## rhombohedral SrIrO$_3$ (space group No. 167)
r2SCAN results
ΔH$_f$: -1.8 eV atom⁻¹

## TmPaSe4 (space group C2/m)
r²SCAN+rVV10 results
ΔH$_f$: -1.8 eV atom⁻¹

## orthorhombic Tl$_2$CdBr$_3$Cl (space group No. 71)
r²SCAN+rVV10 results
ΔH$_f$: -1.0 eV atom⁻¹

## C14H14Cl2Sn (space group C2/c)
r²SCAN+rVV10 results
ΔH$_f$: -0.1 eV atom⁻¹

## Ni2CuGe4 (space group R-3m)
r2SCAN results
ΔH$_f$: -0.1 eV atom⁻¹

## orthorhombic LiEuGe$_2$ (space group No. 62)
r2SCAN results
ΔH$_f$: -0.7 eV atom⁻¹

## tetragonal Ba$_4$SnSb (space group No. 141)
r2SCAN results
ΔH$_f$: -0.9 eV atom⁻¹

## C11H18INO6 (space group P21)
r²SCAN+rVV10 results
ΔH$_f$: -0.4 eV atom⁻¹

## tetragonal CaLaB$_{12}$ (space group No. 123)
r2SCAN results
ΔH$_f$: -0.6 eV atom⁻¹

## monoclinic La$_3$Ga$_2$Ge$_2$ (space group No. 12)
r2SCAN results
ΔH$_f$: -0.9 eV atom⁻¹

## tetragonal La$_2$Pd$_3$GaSi$_4$ (space group No. 115)
r2SCAN results
ΔH$_f$: -0.9 eV atom⁻¹

## Fr2PtCl6 (space group Fm-3m)
r²SCAN+rVV10 results
ΔH$_f$: -1.6 eV atom⁻¹

## monoclinic K2Pa2USe6 (space group C2/m)
r²SCAN+rVV10 results
ΔH$_f$: -1.6 eV atom⁻¹

## SrNi3Zn6 (space group R3m)
r2SCAN results
ΔH$_f$: -0.1 eV atom⁻¹

## trigonal YRhNpO$_6$ (space group No. 163)
r2SCAN results
ΔH$_f$: -2.7 eV atom⁻¹

## cubic Hf$_6$SnSb (space group No. 200)
r2SCAN results
ΔH$_f$: -0.3 eV atom⁻¹